Simulation summary

LDA predicts that neutral V_Al (next to 1 As and 3 Sb) in Al4P2AsSb in P3m1, trigonal (72-atom simulation cell) (remark: doubtful: the moment doesn't fit the electron count, so bands are partly filled on this k-mesh) has a total spin moment per cell of 0.503 Bohr magnetons and a highest spin magnetic moment among all atomic sites of 0.030 Bohr magnetons.

TM gives neutral V_Hg (site 2 of 3) in Hg6S2Se3Te in P-4m2, tetragonal (24 atoms per supercell, pure elements as reference) (remark: doubtful: it includes the strain energy of another functional's geometry) a formation energy of 0.5 eV.

PBEsol predicts that neutral V_Ca in Rh2LaCa in P4/mmm, tetragonal (32 atoms per supercell, pure elements as reference) has a formation energy of 2.7 eV.

PBEsol predicts that the (010) surface of MgCu2SiSe3Te in Cm (12.2 Å film) has an EA of 4.0 eV.

mTASK predicts that CsH2I in Pmmn, orthorhombic (remark: doubtful) has a hole effective mass (harmonic mean over directions) of 2.544 mₑ.

HSE06 predicts that Si_In (next to 2 P and 2 Sb) in In4P3Sb in Pmm2, orthorhombic (substitution level 1/16) has a computed largest energy gap near the Fermi level of 0.514 eV and a computed HOMO-LUMO gap of 0.000 eV.

PET-OMat-S (machine-learned potential) predicts that In substituting for Zn (9-fold site) in Pt2Zn3Sn2 in P63/mmc (1 in 18) has a substitutional energy of 0.5 eV.

r2SCAN predicts that Mo_V (site 3 of 3) in RhV3Ta4 in P4/mmm, tetragonal (substitution level 1/12) has a substitutional energy of -0.5 eV.

LDA predicts that a (110)-oriented HfIn2Cl2Br4 surface in C2/m, monoclinic (11.7 Å thick film) (remark: doubtful: it includes the strain energy of another functional's geometry) has an E_surf of 0.0 J/m^2.

PBEsol gives AgPd4O8 in C2/m, monoclinic a lowest Γ-point phonon frequency excluding acoustic modes (imaginary reported as negative) of 47.31 1/cm.

r2SCAN gives Ni2MnO4 in Fd-3m, cubic (remark: doubtful: two programs disagree under PBEsol) a ΔE_f of -1.4 eV atom⁻¹.

r2SCAN+SOC gives a (100)-oriented AlIrMo surface in Imma, orthorhombic (13.7 Å thick film) an E_surf of 1.9 J/m^2.

PBEsol gives neutral V_Cu (4-fold site) in Cu4La2CaSi4 in Immm, orthorhombic (33 atoms per supercell, pure elements as reference) a formation energy of 1.5 eV.

HSE06 predicts that a (110)-oriented Ga3Co2Mn surface in P4/mmm, tetragonal (7.8 Å thick film) (remark: doubtful) has a work function Φ of 4.3 eV.

DD-RSH-CAM gives B_Al (site 2 of 4) in Al4GaInAs6 in Pm, monoclinic (substitution level 1/16) a computed largest energy gap near the Fermi level of 1.898 eV and a computed HOMO-LUMO gap of 1.898 eV.

N12 predicts that Fe_Ru in AlCuRu in F-43m, cubic (substitution level 1/8) (remark: doubtful: the moment doesn't fit the electron count, so bands are partly filled on this k-mesh) has a total spin moment per cell of 1.439 Bohr magnetons and a highest spin magnetic moment among all atomic sites of 2.247 Bohr magnetons.